First-principles data

crystal & symmetry & system & method & surface energy [J/m²] \\
\hline
CoGe2 & Cmce & (201) surface, no spin & GGA-PBEsol & 1.35 \\